Calculated properties

## InGaZnO<sub>4</sub> (amorphous, low density, 5.24 g/cm³), O atom (bonded to 3 In; 3.32 Å from the defect) at interstitial H (charge +1; as a hydroxyl; nearest metals Ga at 2.5 Å, Zn at 2.7 Å, In at 2.9 Å, Ga at 3.0 Å and In at 3.0 Å)
HSE06 on r2SCAN geometries results
remark: such values missed their lab check; a learned potential made the glass
¹⁷O C_Q: 5.81 MHz

## SiCl<sub>3</sub>F(a) → SiCl<sub>2</sub>F(a) + Cl(a) on CoSi(100)-Co/Si
RPBE//rev-vdW-DF2 results
remark: DFT didn't follow the whole path; the reactant is unbound in this method, so this means little
activation energy from the adsorbed reactant: 0.56 eV

## amorphous mixed oxide of indium, gallium and zinc in the atomic proportions 1:1:2, O atom (bonded to 1 In and 2 Zn at 1.83 to 2.04 Å), defect-free, quenched sample 6
LAK on r2SCAN geometries results
remark: such values missed their lab check; a learned potential made the glass
¹⁷O C_Q: 4.48 MHz

## monoclinic (P21/c) ZrO2 with Al on 3.12% of the cation sites, Gd on 3.12% of the cation sites and compensating vacancies on 1.56% of the O sites, stress-free, one quasi-random Zr30AlGdO63 cell
HSE06 on r2SCAN+rVV10 geometries results
remark: not checked against measurements; 4f levels left out
top of the occupied states relative to that of the polar Pca2_1 phase, anion-aligned: -0.05 eV
lowest unoccupied level relative to that of the polar Pca21 phase, aligned at the anions: 0.05 eV

## Rh(CH<sub>2</sub>CHCHCH<sub>2</sub>)* → Rh(CH<sub>2</sub>CHCHCH)* + H* on Rh(111)
harmonic transition-state theory on rev-vdW-DF2 results
remark: this method missed its lab check on barriers
log10(k<sub>f</sub>/s⁻¹) at 200 °C: 9.5
log10(k<sub>f</sub>/s⁻¹) at 300 °C: 10.0
log10(k<sub>f</sub>/s⁻¹) at 400 °C: 10.4
log10 of the reverse rate coefficient in s⁻¹ per surface site at 300 °C, for unit coverages of the reacting species: 7.7

## a 4-atom Re cluster on monolayer WSe2, lowest flat-lying form
r2SCAN+rVV10 results
smallest Re-Re separation within the cluster: 2.28 angstrom
closest contact with a surface Se atom: 2.45 angstrom
Bader charge transfer from the cluster to the support (positive when the cluster loses electrons): 0.62 e
Hirshfeld net spin population N↑ − N↓ of the cluster: 0.1 Bohr magnetons
cluster–substrate binding energy excluding the relaxation of the detached cluster (positive = bound): 2.78 eV

## Pt (Fm-3m, #225), freestanding (111) thin film (t = 0.23 nm), 1 atomic layer
r2SCAN on rescaled PBEsol geometries results
remark: this method missed its lab check on elements' work functions
work function: 6.79 eV

## NbAl<sub>3</sub> (I4/mmm, #139), Co substitutional on Nb (Co<sub>Nb</sub>), D022 structure
r2SCAN meta-GGA results
remark: not checked against measurements
formation energy relative to the most stable Co site in the extreme Al-rich limit, where a native defect has zero formation energy: 0.00 eV
formation energy relative to the most stable Co site in the extreme Nb-rich limit, where a native defect has zero formation energy: 2.28 eV
formation energy above that of the most favorable Co site, for chemical potentials at the middle of their allowed range: 0.09 eV

## dissociative electron capture by gaseous PtOCl to give PtO⁻ and atomic chlorine
PBE0-D3(BJ)//ωB97X-D3(BJ) results
remark: not checked against measurements; a ground state's spin is unsure
thermochemical reaction threshold ΔE(0 K): 1.30 eV

## the reaction CCHCHC* → 2 CHC* on Ni(111)
rev-vdW-DF2 results
C–C distance at the transition state (breaking bond): 1.98 angstrom
absolute value of the transition-state imaginary frequency, frozen slab: 335 cm-1
total net Bader charge of the adsorbed species in the TS geometry: -1.16 e
E<sub>ZPE</sub>(TS) − E<sub>ZPE</sub>(IS): -0.11 eV

## isolated neutral Zr–Pd atom pair, lowest electronic state found, relative to the separate atoms
scalar-relativistic ωB97M-V results
remark: not checked against measurements
interaction energy at a separation of 0.7 Å: 904.5 eV
interaction energy at a separation of 0.8 Å: 536.2 eV
interaction energy at a separation of 0.9 Å: 316.7 eV
interaction energy at a separation of 1 Å: 190.3 eV
interaction energy at a separation of 1.1 Å: 116.5 eV
interaction energy at a separation of 1.2 Å: 72.02 eV

## CH<sub>3</sub>CH<sub>2</sub>CH<sub>2</sub> adsorbate on the Al/Ir-terminated IrAl(110) facet
r2SCAN+rVV10//rev-vdW-DF2 results
remark: the same calculation in rev-vdW-DF2 missed its lab check
formation energy w.r.t. CH<sub>4</sub>(g) + H<sub>2</sub>(g): 1.67 eV

## 6-coordinate surface site on α-AlF<sub>3</sub>(01-12), ligand transfer F* + AlCl(CH3)2 → CH3* + AlFCl(CH3), which hands CH3 to a top Al atom (originally bonded to 6 F), 1.92 nm² cell
rev-vdW-DF2//r2SCAN+rVV10 results
remark: not checked against measurements
adsorption energy of the reactant in the initial state, negative when bound: -1.92 eV
ΔE (separated reactants → separated products): 0.08 eV
energy change from the separated reactants to the products as adsorbed, desorption not included: -2.38 eV
desorption energy (E<sub>des</sub>) of the gas-phase product: 2.46 eV

## reaction MoCl<sub>3</sub>I⁺(g) → MoCl<sub>2</sub>I(g) + Cl⁺(g)
ωB97M-V//ωB97X-D3(BJ) results
remark: not checked against measurements
fragmentation energy at 0 K: 7.63 eV

## isolated neutral Si–Kr atom pair, lowest electronic state found
scalar-relativistic r2SCAN results
HOMO level at 1.1 Å separation: -3.16 eV
HOMO level at 1.2 Å separation: -3.20 eV
HOMO level at 1.3 Å separation: -3.29 eV
HOMO level at 1.4 Å separation: -3.42 eV
HOMO level at 1.5 Å separation: -3.54 eV
HOMO level at 1.6 Å separation: -3.66 eV

## amorphous ternary oxide containing indium and gallium in a mole ratio of 1 to 2, Ga atom (neighbours O at 1.81, 1.84, 1.93 and 2.15 Å; H at 1.72 Å; nearest metal Ga at 2.80 Å; 1.72 Å from the defect) at an O vacancy holding two H (charge +2; as one H on metal and a hydroxyl; the missing O was bonded to 4 Ga; nearest metals Ga at 1.8 Å, Ga at 2.0 Å, Ga at 2.2 Å, Ga at 2.2 Å and Ga at 3.3 Å)
r2SCAN ΔSCF results
remark: not checked against measurements; a learned potential made the glass; without the cell's charged background, about 0.2 eV higher per unit of positive charge
Ga 2p core-level binding energy shift relative to the Ga average in the defect-free film: 0.04 eV

## monoclinic HfO<sub>2</sub>, Mo interstitial defect (Mo<sub>i</sub>), net spin 1 μB at charge +1 and 0 μB at charge 0
r2SCAN meta-GGA results
remark: the spin is unsure; the host also self-traps holes; such energies were too low in their lab check
photon energy of vertical emission on hole capture at charge 0, if radiative: 2.78 eV
vertical absorption energy for exciting a valence band electron to the defect at charge +1: 4.34 eV

## methylated amorphous SiO<sub>2</sub> as a model for SiOCH, with 2.8 Si–CH<sub>3</sub> nm⁻² and 1.4 OH nm⁻², reaction O-H* + Ru(acac)3 → O-Ru(acac)2* + Hacac (Ru(acac)3 = tris(acetylacetonato)ruthenium) at a full inhibitor layer of bis(dimethylamino)dimethylsilane (bound by SiMe2(NMe2)2 + H* → SiC4H12N* + C2H7N; 0.7 per nm²), 1.45 nm² cell, gas at 10 Pa
transition-state theory on rev-vdW-DF2//r2SCAN+rVV10 results
remark: not checked against measurements; crowded by its periodic images; one patch of a glass that a learned potential made; the slab may have a lower form; with estimated vibrations
log10 of the net rate per site in s⁻¹ at 150 °C, ignoring competing reactions: -24.6
log10 of the net rate per site in s⁻¹ at 250 °C, ignoring competing reactions: -20.8
log10 of the net rate per site in s⁻¹ at 350 °C, ignoring competing reactions: -18.3

## Au3In (Pmmn), r2SCAN structure, axes a < c < b
r2SCAN meta-GGA results
average Fermi velocity: 13.3 ×10⁵ m/s

## diamond cubic Si (Fd-3m), vacancy of Si next to interstitial H, in its lowest form at each charge
HSE06 hybrid DFT results
remark: it may have changed its form
strain-induced change in formation energy of the defect in charge state +1 with the Fermi level at the valence band maximum, most favourable orientation, (001) biaxial strain of -2%: -349 meV
change in defect formation energy at -1% strain under uniaxial stress along [110] for charge state +1, most favorable orientation, Fermi level at the VBM: -89 meV

## amorphous In-Ga-Zn oxide (In:Ga:Zn = 5:1:3), O atom (bonded to 4 In; 3.50 Å from the defect) at an O vacancy (charge 0; the missing O was bonded to 4 In; nearest metals In at 1.8 Å, In at 2.2 Å, In at 2.3 Å, In at 2.5 Å and In at 3.7 Å)
HSE06 on r2SCAN geometries results
remark: such values missed their lab check; a learned potential made the glass
¹⁷O C_Q: 0.30 MHz

## near-interface Ge dangling bond backed by three Ge, GeO<sub>2</sub> on Ge(001), model 2, 0.0 Å into the Ge from interface 2
HSE06 hybrid DFT results
remark: one site in one model
total spin magnetization in charge state -1: 0.00 Bohr magnetons
minimum bond length at the Ge atom (Ge–Ge bond), charge state -1: 2.546 angstrom
q<sub>IAO</sub>(Ge), charge state -1: -0.08 e

## CHCC surface species on a TaSi<sub>2</sub>(10-12) slab with silicon termination
rev-vdW-DF2 results
remark: the surface itself rearranges
shortest C-Si distance (adsorbate C, surface Si): 1.82 angstrom
shortest C-Ta distance (adsorbate C, surface Ta): 2.27 angstrom
longest C–C bond in the adsorbed species: 1.41 angstrom
intra-adsorbate C–H bond length: 1.10 angstrom

## clean W(110), reaction [C4H7O]* + MoOCl4 → Cl* + [C4H7O]MoOCl3* at a full inhibitor layer of butanal (bound by butanal → C4H7O* + ½ H2; 4.0 per nm²), 1.48 nm² cell
optB88-vdW//r2SCAN+rVV10 results
remark: not checked against measurements
reaction energy to the adsorbed products, relative to the separated reactants: -1.55 eV

## AlNi (Pm-3m, #221), freestanding (110) thin film (t = 1.82 nm), 9 atomic layers, with 8.6 O atoms/nm² adsorbed in an ordered layer on the top face, 300 K, current along [001]
PBEsol on rescaled r2SCAN geometries results
remark: not checked against measurements
width-normalised ballistic conductance for a chemical potential shift of -0.2 eV: 18.6 G₀/nm
width-normalised ballistic conductance for a chemical potential shift of -0.1 eV: 20.0 G₀/nm
width-normalised ballistic conductance for a chemical potential shift of +0.1 eV: 19.1 G₀/nm
width-normalised ballistic conductance for a chemical potential shift of +0.2 eV: 18.7 G₀/nm

## coherently strained Ti on Pt(111), 3 monolayers
r2SCAN+rVV10 results
remark: the slab's magnetism may be an artefact
work function Φ: 4.31 eV
minimum interatomic distance between the first monolayer and substrate Pt: 2.67 angstrom
surface-layer spin moment per atom, magnitude, from Hirshfeld analysis: 1.19 Bohr magnetons
d-band center of the topmost atomic layer (E<sub>F</sub> = 0): 1.33 eV

## aqueous Ge(OH)<sub>3</sub>-OGe(OH)<sub>3</sub> + HCl reaction (Ge–O cleavage, GeO<sub>2</sub> cluster model), 3 further explicit waters, etchant at 1 mol/L, its parts already together, associative path
PBE0-D3(BJ)/SMD//B3LYP-D4 results
remark: this method missed its lab check; in ωB97M-V/SMD it lies below a neighboring minimum, so is no barrier from that side
G<sub>rel</sub> of the 1st TS (forming Ge–Cl bond, 25 °C, zero at separated reactants): 18.8 kJ/mol
Gibbs free energy change from the isolated reactants to the second transition state (hydrogen transfer) at 25 °C: 12.4 kJ/mol

## clean Ru(0001), tricarbonyl(trimethylenemethane)ruthenium adsorbed on a full inhibitor layer of butylphosphonic acid (bound by BuPO3H2 → PC4H10O3* + ½ H2; 5.7 per nm²), less one molecule per cell,, 1.57 nm² cell, gas at 10 Pa
transition-state theory on rev-vdW-DF2//r2SCAN+rVV10 results
remark: not checked against measurements; the reference layer relaxed to a lower form; with estimated vibrations
log10 of the equilibrium fractional coverage by the intact molecule at 250 °C, ignoring reactions: -11.0

## reaction SiHFBr<sub>2</sub>(g) + e⁻ → SiHBr<sub>2</sub>⁺(g) + F(g) + 2e⁻
r2SCAN-D4//ωB97X-D3(BJ) results
remark: not checked against measurements
thermochemical reaction threshold ΔE(0 K): 14.08 eV

## MgO, Au substitutional on Mg (Au<sub>Mg</sub>), in its lowest form at each charge
r2SCAN meta-GGA results
remark: the spin is unsure; the supercell may bias an open shell's anisotropy; not checked against measurements
isotropic elastic dipole in charge state +1 with the Fermi level at the VBM (positive for lattice expansion): 8.4 eV

## amorphous ternary oxide containing indium and gallium in a mole ratio of 1 to 5, Ga atom (bonded to 4 O; 3.71 Å from the defect) at interstitial H (charge -1; as a hydroxyl; nearest metals Ga at 2.4 Å, Ga at 2.4 Å, In at 2.5 Å, In at 2.6 Å and Ga at 3.0 Å)
LAK on r2SCAN geometries results
remark: such values missed their lab check; a learned potential made the glass; metals trap two of the electrons, and in HSE06 such forms are almost never as stable as charge +1
⁷¹Ga quadrupolar coupling constant C_Q: 14.6 MHz

## isolated neutral Ne–Pt atom pair, lowest electronic state found, classical scattering by the repulsive part of the potential, by centre-of-mass energy
scalar-relativistic MP2 results
remark: not checked against measurements
diffusion cross-section Q⁽¹⁾ at E = 100 eV: 3.40 Å²
diffusion cross-section Q⁽¹⁾ at E = 300 eV: 2.09 Å²
diffusion cross-section Q⁽¹⁾ at E = 1000 eV: 1.08 Å²
diffusion cross-section Q⁽¹⁾ at E = 3000 eV: 0.539 Å²